[ωB97M-V//ωB97X-D3(BJ)] gas-phase ligand-exchange reaction SnH₃(CH₃) + SiH₄ → SnH₄ + SiH₃CH₃ (remark: not checked against measurements): 298 K activation enthalpy for the singlet channel measured from the separated-reactant asymptote = 270.1 kJ mol⁻¹
[optB86b-vdW on r2SCAN geometries] TaN in P-6m2, Pd on Ta's site, rich limits set by the pure elements or spontaneous vacancies, ignoring other compounds (remark: not checked against measurements): Pd impurity formation energy in the Ta-rich limit, referenced to bulk Pd = 3.93 eV, Pd impurity formation energy in the N-rich limit, referenced to bulk Pd = 1.27 eV
[r2SCAN] substitutional Si on the Co site at the CSL interface of B20-type CoSi(001) against O-terminated α-quartz SiO₂(0001), antisite substitution for Co at a distance of 1.8 Å from the interface plane, one antisite per 1.54 nm², 8:7 surface-cell coincidence, 0° rotation, strain on SiO₂ 2.9% and 1.8% (remark: not checked against measurements; an idealized interface, with no sites tried inside the SiO2; the partner has distorted; r2SCAN probably overstates its magnetism; the host has moments that may be an artifact; the interface was relaxed in a higher electronic state): E_seg vs. substitutional solute in bulk CoSi (E_seg < 0: segregation favored) = -2.50 eV
[transition-state theory with Eckart tunneling on PW6B95-D3(BJ)//ωB97X-D3(BJ)] the gas-phase abstraction Ni(tmeda)Cl2 + Cl → Ni(CH3N(CH2)CH2CH2N(CH3)CH3)Cl2 + HCl, tmeda: tetramethylethylenediamine (remark: not checked against measurements; spin-contaminated; part of the path wasn't followed, so the barrier may be higher; a lower saddle may exist): log10(k∞/cm³ molecule⁻¹ s⁻¹) at 100 °C = -19.2, log10(k∞/cm³ molecule⁻¹ s⁻¹) at 200 °C = -17.9, log10(k∞/cm³ molecule⁻¹ s⁻¹) at 300 °C = -17.0, log10(k∞/cm³ molecule⁻¹ s⁻¹) at 400 °C = -16.4
[r2SCAN + a Boltzmann size-effect model] Nb₃B₄ in Immm, #71, (111) surface orientation, [1-10] transport direction, no grain boundaries, purely diffuse surface scattering (remark: not checked against measurements; its bulk resistivity comes from a calculation that missed its lab check): ρ(295 K) of a square wire, w = h = 5 nm = 24.4 uOhm cm, ρ(295 K) of a square wire, w = h = 10 nm = 16.8 uOhm cm, ρ(295 K) of a square wire, w = h = 20 nm = 12.8 uOhm cm
[PBEsol on HSE06 geometries] wurtzite GaN in P63mc, Cd on Ga's site next to Sn on Ga's site, charge +1, spin 1/2, about Cs symmetry, nucleus: Ga with 4 N at 1.92 to 1.98 Å, 5.2 Å from the atom with the most spin, mean of 2 alike: CQ(⁶⁹Ga) = 12.4 MHz, site spin magnetisation (Voronoi-cell integration) = 0.003 electrons
[r2SCAN] amorphous In-Ga oxide (In:Ga = 1:5), Ga atom (bonded to 6 O; 3.16 Å from the defect) at interstitial H (charge -1; as H on metal; nearest metals Ga at 1.5 Å, In at 2.2 Å, Ga at 2.7 Å, Ga at 3.1 Å and Ga at 3.2 Å) (remark: such values missed their lab check; a learned potential made the glass; usually not the lowest form at this charge): ⁷¹Ga NMR quadrupolar coupling parameter C_Q = -14.4 MHz, ηQ = 0.50
[r2SCAN] GaAlAs₂ (space group P-4m2) with 12.5% of the Al atoms replaced by C (1.4×10²¹ cm⁻³), ordered alloy, neutral dopants in a periodic supercell, undoped r2SCAN lattice parameters, without SOC (remark: not checked against measurements): calculated average minority-spin in-gap impurity band energy relative to the VBM = 1.24 eV, calculated lowest energy of the in-gap impurity band in the minority-spin channel with respect to the valence band edge = 0.69 eV, calculated top of the minority-spin in-gap impurity band relative to the VBM = 1.41 eV, percentage occupancy of the spin-down (minority) impurity band in the gap = 34 %, C character of the minority-spin in-gap impurity band = 20 %, contribution from the neighbours of C to the impurity band in the band gap (minority spin) = 36 %
[HSE06 ΔSCF on r2SCAN+rVV10 geometries] Al₂O₃(1-102) (α phase, hydroxylated, terminal OH: 4.1 nm⁻², bridging OH: 4.1 nm⁻²), O atom (in C5H7O2; bonded to C, and to Al of the surface; accepting an H bond from O; O-C 1.28 Å, O-surface Al 1.86 Å) of reacted acetylacetone (enol) (split into C5H7O2 (on Al) and H (on O)), 0.82 nm⁻² coverage (remark: not checked against measurements; other products may be lower): ΔBE(O 1s) relative to gas-phase acacH (O bonded to C) = -0.30 eV
[r2SCAN] polar orthorhombic (Pca21) Hf₀.₂₅Zr₀.₇₅O₂ with Ti on 3.12% of the cation sites, mechanically free, single SQS configuration Zr₂₄Hf₇TiO₆₄, uniform polarization flip, spacer layers turn polar and polar layers turn into spacers (remark: not checked against measurements; another path to the same state is lower): ferroelectric switching barrier = 63.6 meV per formula unit
[HSE06-D3(BJ)//r2SCAN+rVV10] dimerized Si₀.₅Ge₀.₅(100)-(2×1) with all dimer atoms singly capped by chlorine, etch step (*Ge)(*Si)GeCl2 + HCl(g) → (*Ge)GeCl3 + *SiH (HCl breaking the Ge-Si back bond; once the site has reacted with 1 Cl2), at the Ge that loses its 2.44 Å bond, starting from Cl at 2.18 and 2.27 Å, Si at 2.44 Å and Ge at 2.52 Å, 1.22 nm² surface cell (remark: not checked against measurements; includes the strain of a crowded layer; one random arrangement of the alloy): reactant adsorption energy (negative if bound) = -0.19 eV, reaction energy ΔEr (product relative to isolated reactants) = 0.19 eV
[transition-state theory on RPBE//r2SCAN+rVV10] hydroxylated monoclinic-phase ZrO₂(001) at 7.5 bridging OH per nm², reaction O-TiCl3* + H2O → O-TiCl2(OH)* + HCl (co-reactant's ligand exchange; following O-H* + TiCl4 → O-TiCl3* + HCl; the grafted Ti is bonded to two O and one OH of the surface), computational cell spanning 1.07 nm^2 (remark: r2SCAN+rVV10 missed its lab check on barriers; a lower path may exist; the barrier may be largely the molecule's release from another site; this method's largest rise lies between other states): base-10 log of the elementary-step rate constant, in s⁻¹, from the adsorbed initial state at 400 °C = 3.0